Computed values

Pd₅ZnS [P4/mmm]
functional: r2SCAN
perceptual lightness L*: 82
a*: 1
CIELAB b* (+ yellow, − blue): 4
CIELAB chroma C*: 4

Pd₂Cu₂P [Ccc2]
functional: r2SCAN
atomic volume: 14 Å3/atom

Mg2PdBi2 [Ibam]
functional: r2SCAN
ρλ product along the least favorable axis: 20.7 ×10⁻¹⁶ Ω m²

Ta₆Cr₅Al [Immm]
functional: r2SCAN
Al-site V_zz: 0.23 ×10²¹ V/m²
asymmetry parameter of the electric field gradient at Al: 0.56
magnitude of C_Q(Al): 0.824 MHz
highest Al NQR frequency: 0.235 MHz

Au₆InSn [P4/mmm]
functional: r2SCAN
plasma frequency: 6.44 eV
RMS Fermi velocity: 9.93 ×10⁵ m/s
ρλ: 12.4 ×10⁻¹⁶ Ω m²
minimum plasma frequency: 5.91 eV
largest principal value of ω_p: 6.70 eV
ρ × λ (best axis): 11.6 ×10⁻¹⁶ Ω m²

LaY [Pmmn]
functional: r2SCAN
formation energy per atom: 0.0 eV atom⁻¹

MnPdTeO₆ [P3̄1c]
functional: r2SCAN+U
band-gap shift per unit pressure: -41.7 meV/GPa
calculated slope of E_g versus the natural logarithm of volume: 4.96 eV
calculated dE_g^dir/d ln V: 4.96 eV
normalized volume derivative of the magnetic moment, (V/M)(dM/dV): 0.09
modulus of hydrostatic compression: 119 GPa

Nb₃PdC [Cmcm]
functional: r2SCAN
atomic volume: 15 Å3/atom

Hf₆CO [P3̄1c]
functional: r2SCAN
average Bader volume per Hf atom: 19.6 Å³
average Bader volume per C atom: 13.5 Å³
average Bader volume per O atom: 10.3 Å³

beta-CdP₂O₆
functional: r2SCAN
energy separation between the two highest valence bands: 0.00 eV

Rb3PaSb3Se8 [R-3m]
functional: r2SCAN+rVV10
μ_0M: 0.024 T

ICl [P2₁/c]
functional: r2SCAN+rVV10
electron effective mass m_n* (density of states): 2.5 m₀
effective density of states in the conduction band at 300 K: 1e+20 cm⁻³
energy of the next conduction band above the lowest one: 0.00 eV
effective hole mass: 3.9 m₀
hole density-of-states effective mass: 5.8 m₀
valence band effective density of states N_v at 300 K: 3.5e+20 cm⁻³

RaAc₂MnS₅ [I4/mcm]
functional: r2SCAN+rVV10
calculated bandgap energy: 1.9 eV

Na₂FeU₂(C₂O₄)₆·4H₂O [P1̄]
functional: r2SCAN+U
K/μ: 2.19
longitudinal wave speed c_L: 4.49 km/s
shear-wave speed c_s: 2.39 km/s
average sound speed v_avg: 2.67 km/s
T_D: 357 K
minimal lattice thermal conductivity (k_min): 1.0 W m-1 K-1

MnCr2IrO8 [Cmmm]
functional: r2SCAN+U
elastic shear modulus: 110 GPa
E: 285 GPa
Poisson's ratio σ: 0.30
ρ_calc: 6.74 g/cm^3
modulus of hydrostatic compression: 234 GPa
universal anisotropy: 2.5

SrS3 [P-421m]
functional: r2SCAN
in-plane (ab) electron effective mass: 0.65 m₀
effective electron mass in the c direction: 3.5 m₀